Simulation summary

Within HSE06 with 40% exact exchange, CsYbBr3 (Pm-3m) (share: 40) is found to have an energy gap Eg from HSE06 with a mixing parameter of 40% of 4.55 eV.